| Formula | Symmetry | Method | Remark | Lowest optical phonon at the zone centre (negative if imaginary) [cm⁻¹] |
|---|---|---|---|---|
| ZrNb2C2 | Immm, #71 | DFT-PBEsol | - | 170.3 |
| IrRh2Ni2Al5 | P4/mmm | DFT-PBEsol | - | 71.91 |
| Y4PtIn3 | P4/mmm, #123 | DFT-PBEsol | - | 46.49 |
| CuBSe2 | Pna2_1, #33 | SevenNet-l3i5 (machine-learned potential) | - | 48.29 |
| PdGa3Sn | P2_1/m, #11 | DFT-PBEsol | - | 25.19 |
| TeAsCl | P6_3mc, #186 | PET-OMat-S+D3(BJ) (machine-learned potential) | - | 25.82 |
| Mn3Ga4 | R-3m, #166 | DFT-PBEsol | - | 97.96 |
| NaAlPo2 | I4/mcm | DFT-PBEsol | - | 47.66 |
| Pb4SnSeTe4 | R-3m, #166 | DFT-PBEsol | - | 32.60 |
| Ca5Mg4Al | P4/mmm, #123 | PET-OMat-S (machine-learned potential) | - | 62.03 |
| ordered Cd0.75Zn0.25S0.5Te0.5 | P3m1, #156 | Stillinger-Weber (force field) | - | 44.00 |
| MgIn8 | I4/mmm, #139 | PET-OMAD-S (machine-learned potential) | doubtful: it relaxed to a cell whose proportions differ from the given one's by over 8% | 37.48 |
| Ca2Zn3Al | P6_3/mmc, #194 | DFT-PBEsol | - | 84.23 |
| Sc8C2O | C2/m, #12 | SevenNet-0 (machine-learned potential) | - | 110.8 |
| IrNiSi | F-43m | PET-OMat-S (machine-learned potential) | - | 219.7 |
| RhPt2Sn4 | R-3m | PET-OMAD-S (machine-learned potential) | - | 56.84 |